ωB97M-V/SMD//B3LYP-D4 predicts that the aqueous cleavage of the Zn-O bond of Zn(OH)(H2O)2-OZn(OH)(H2O)2 (a cluster model of an oxide of In, Ga, Zn or Sn, such as IGZO or ITO) by oxalic acid (extra explicit waters: 3, etchant: 1 M, path: new group binds to the metal first) (remark: this method missed its lab check; the change with temperature is unreliable; the metal has fewer neighbors than in many solids, so may react far more easily than its film; the metal may hold too few waters; ωB97M-V's barriers on metals are below measured ones; forms with a further bridge, which can be much lower, were left out) has a Gibbs energy barrier at 80 °C (largest rise from the reactants or any minimum reached first) of 29.4 kJ/mol and a log10 of the Eyring rate per bond in s⁻¹ (80 °C, 1 mol/L of etchant) of 8.5. rev-vdW-DF2 gives H2S on Ta-ended bare θ-TaN(0001) (coverage 1.12 per nm², reacted: split into S (on Ta) and 2 × H (on Ta), 2 S-H bonds opened) (remark: the same calculation in r2SCAN+rVV10 missed its lab check; the surface is metastable, as it has a lower form; other products may be lower) a reactive adsorption energy from the gas (negative if exothermic) of -6.35 eV. ωB97M-V//r2SCAN+rVV10 gives the reaction Hf(acac)* + F* + Sn(acac)2(g) → Hf(acac)2* + SnF(acac)(g) at the added Hf atom (originally bonded to 6 F) on HfF4(100) with a single HfF4 unit added (A = 1.52 nm² per surface cell) (remark: not checked against measurements) a reaction energy of the ligand's uptake of -0.81 eV. r2SCAN-D4/SMD//B3LYP-D4 with no outer waters and a literature proton hydration energy predicts that the aqueous half-reaction [SeO2(OH)2] + 2 e⁻ ⇌ [SeO3]²⁻ + H2O (remark: the same calculation in ωB97M-V/SMD missed its lab check; the method's mean absolute error on like measurements is 0.26 V) has a standard reduction potential vs SHE of 0.50 V. HISS gives an H interstitial near the interface of pseudomorphic Al0.25Ga0.75N with GaN(0001) (0.1 Å into the Al0.25Ga0.75N from interface 2, the N face, (000-1), of GaN against Al0.25Ga0.75N, bonded to 1 Ga + 1 N at charge +1, bonded to 1 Al + 2 Ga at charge -1, Fermi level at the VBM of GaN, against H2 molecules) (remark: one site in one model; not checked against measurements) a formation energy (charge 0) of 3.10 eV and a formation energy (charge -1) of 5.36 eV. r2SCAN on r2SCAN+rVV10 geometries predicts that intact adsorbed SnF4 on α-cristobalite SiO2(101) surface with 4.9 single silanol groups per nm² (surface coverage 0.61 nm⁻²) has a shift of the vacuum level by the adsorbate (relative to the adsorbate-free surface) of 0.68 eV. ωB97M-V//ωB97X-D3(BJ) predicts that e + PbO → Pb+ + O- + e (ion-pair production, gas phase) (remark: not checked against measurements; unsure, as CCSD(T) disagrees) has a thermochemical threshold energy at 0 K of 9.32 eV. ωB97M-V//ωB97X-D3(BJ) gives the gas-phase dissociation C2F5Cl⁻ (much stretched) → CF3CFCl⁻ + F (parent molecule: chloropentafluoroethane) (remark: not checked against measurements) a dissociation energy at 0 K of 3.49 eV. transition-state theory on optB88-vdW//r2SCAN+rVV10 gives PH3 adsorbed on pristine Ge(100) with tilted dimers in a p(2×2) arrangement (slab cell with a surface area of 1.28 nm²) (remark: not checked against measurements) a Arrhenius activation energy of molecular desorption (250 °C) of 0.73 eV, a log10 of the rate constant of molecular desorption in s⁻¹ (150 °C) of 6.6, a log10 of the rate constant of molecular desorption in s⁻¹ (250 °C) of 8.3, a log10 of the rate constant of molecular desorption in s⁻¹ (350 °C) of 9.4 and a log10 of the rate constant of molecular desorption in s⁻¹ (450 °C) of 10.2. PBE0-D3(BJ)//ωB97X-D3(BJ) gives the gas-phase dissociation VOBr3 → VBr3 + O (remark: not checked against measurements; the double hybrid and the other functionals disagree) a bond dissociation energy at 0 K of 5.26 eV. r2SCAN gives an O atom (bonded to 1 In and 2 Ga; 3.55 Å from the defect) at interstitial H (charge -1; as a hydroxyl; nearest metals Ga at 2.6 Å, Zn at 2.6 Å, Zn at 2.8 Å, In at 2.9 Å and In at 3.1 Å) in a-InGaZnO4 (remark: such values missed their lab check; a learned potential made the glass; metals trap two of the electrons, and in HSE06 such forms are almost never as stable as charge +1) a quadrupole coupling C_Q of ¹⁷O of 6.05 MHz and a field-gradient asymmetry η of 0.56. rev-vdW-DF2 gives CH2CC/W(110) a shortest bond from adsorbate C to surface W of 2.02 Å, a longest C-C bond length within the adsorbate of 1.44 Å and a C-H bond length within the adsorbate of 1.09 Å.